Simulation summary

| crystal | symmetry | case | functional | remark | substitutional energy [eV] |
|---|---|---|---|---|---|
| In2SbBi | #115 | Mg-for-In substitution (Mg_In), 1 in every 16 substituted | DFT (PBEsol) | doubtful | -0.1 |
| Ba2VN3 | Cmce | Ge substituting for N (site 2 of 3), 1 in 12 | DFT (PBEsol) | doubtful | 3.1 |
| Cu3SbS4 | #31 | Sc-for-Cu substitution (Sc_Cu) (site 2 of 2), 1 in every 12 substituted | r2SCAN-L | doubtful: it includes the strain energy of another functional's geometry | -3.1 |
| Fe2Al3Si | #227 | Tl-for-Al substitution (Tl_Al), 1 in every 12 substituted | DFT-LDA | doubtful: it includes the strain energy of another functional's geometry | 2.0 |
| NbSe2 | P-6m2 | Si substituting for Se (site 4 of 4), 1 in 24 | HSE06+D3(BJ) | - | 3.0 |
| barium cuprate | #123 | N-for-O substitution (N_O), 1 in every 16 substituted | DFT (PBEsol) | - | 4.3 |
| Ca5Ir3O12 | #189 | Co-for-Ir substitution (Co_Ir), 1 in every 6 substituted | DFT-LDA | doubtful: it includes the strain energy of another functional's geometry | 0.9 |
| Ca3Ag2Zn2P4 | #164 | Y-for-Ca substitution (Y_Ca) (next to 3 Ag, 6 P and 3 Zn), 1 in every 9 substituted | r2SCAN meta-GGA | - | 0.2 |
| Au7Cu2 | #189 | Li-for-Au substitution (Li_Au) (12-fold site), 1 in every 21 substituted | DFT (PBEsol) | - | -1.2 |
| Ti3In | #221 | Ge-for-In substitution (Ge_In), 1 in every 8 substituted | r2SCAN+SOC | - | -0.9 |
| CaLa2Si2 | #127 | Ga-for-Si substitution (Ga_Si), 1 in every 12 substituted | SG4 | - | 0.6 |
| IrSn | #164 | Ni-for-Sn substitution (Ni_Sn), 1 in every 18 substituted | r2SCAN+rVV10 | doubtful | 2.8 |
| La6Pd13Zn4 | Im-3m | Co substituting for Pd (6-fold site), 1 in 26 | MACE-MPA-0 (machine-learned potential) | - | 1.4 |
| O1-NiO2 | P-3m1 | Cu substituting for Ni, 1 in 9 | DFT (PBEsol) | doubtful: it includes the strain energy of another functional's geometry | 2.0 |
| Al4As3Sb | #38 | Sn-for-Sb substitution (Sn_Sb), 1 in every 4 substituted | SCAN+rVV10 | doubtful: it includes the strain energy of another functional's geometry | 1.2 |
| ScIn2AlO6 | #12 | As-for-O substitution (As_O) (3-fold site), 1 in every 24 substituted | DFT (PBEsol) | - | 6.1 |